DFT results

crystal & space group & system & theory & result \\
\hline
Au5Pd & P4/mmm, No. 123 & - & PBEsol+DMFT & largest lasting moment of a d shell in the paramagnet 0.015 μB; largest instantaneous moment of a d shell 0.604 μB; mass enhancement of the quasiparticles 1.008 \\
V2CrCo6Al3 & Immm, No. 71 & - & PBEsol+DMFT & largest lasting moment of a d shell in the paramagnet 3.055 μB; largest instantaneous moment of a d shell 3.397 μB \\
TiAlN2 & P4/mmm, No. 123 & - & PBEsol+DMFT & largest lasting moment of a d shell in the paramagnet 0.119 μB; largest instantaneous moment of a d shell 1.429 μB; mass enhancement of the quasiparticles 1.248 \\
Ni2SnSb & R-3m, No. 166 & - & PBEsol+DMFT & largest lasting moment of a d shell in the paramagnet 0.062 μB; largest instantaneous moment of a d shell 0.949 μB; mass enhancement of the quasiparticles 1.226 \\
NiPt5Fe2 & I4/mmm, No. 139 & under biaxial strain of -3.6% in the (001) plane, other dimensions fixed & PBEsol+DMFT & largest lasting moment of a d shell in the paramagnet 2.702 μB; largest instantaneous moment of a d shell 2.890 μB \\
AgRhSe2 & R-3m, No. 166 & - & PBEsol+DMFT & largest lasting moment of a d shell in the paramagnet 0.000 μB; largest instantaneous moment of a d shell 1.169 μB; mass enhancement of the quasiparticles 1.038 \\
CoBiS & Pmn2_1, No. 31 & biaxially strained by +1.5% in the (010) plane & PBEsol+DMFT & largest lasting moment of a d shell in the paramagnet 0.184 μB; largest instantaneous moment of a d shell 1.393 μB; mass enhancement of the quasiparticles 1.448 \\
Ni5SnSb & P4/mmm, No. 123 & cell parameters taken from Pt5SnSb & PBEsol+DMFT & largest lasting moment of a d shell in the paramagnet 0.212 μB; largest instantaneous moment of a d shell 1.016 μB; mass enhancement of the quasiparticles 1.892 \\
NbMoPt6 & P-6m2, No. 187 & - & PBEsol+DMFT & largest lasting moment of a d shell in the paramagnet 0.222 μB; largest instantaneous moment of a d shell 1.802 μB; mass enhancement of the quasiparticles 1.098 \\
Mn2As & P4/nmm & - & PBEsol+DMFT & largest lasting moment of a d shell in the paramagnet 2.890 μB; largest instantaneous moment of a d shell 3.214 μB \\
RuIrGeSi & Cmmm, No. 65 & - & PBEsol+DMFT & largest lasting moment of a d shell in the paramagnet 0.072 μB; largest instantaneous moment of a d shell 1.435 μB; mass enhancement of the quasiparticles 1.064 \\
VPt5 & Cmmm, No. 65 & - & PBEsol+DMFT & largest lasting moment of a d shell in the paramagnet 0.769 μB; largest instantaneous moment of a d shell 2.004 μB; mass enhancement of the quasiparticles 1.312 \\